First-principles data

With PBEsol, we obtain for atomic O_ads on the (110) face of nickel monoaluminide (NiAl) in Pm-3m (unreconstructed, with the step along [1-11], on the vicinal (5 4 -1) surface with terraces 10.5 Å wide, one O per 9.9 Å of step, with O at the step, bonded to 1 Al of the terrace, 1 Ni of the step's edge and 1 Ni of the terrace) (remark: not checked against measurements; on a coarse k-mesh; may be a saddle) a site energy referenced to the most favourable position at the step of 0.85 eV.